First-principles data

double perovskite Ca3WO6 | r2SCAN+U | net magnetic moment: 0.00 μB/atom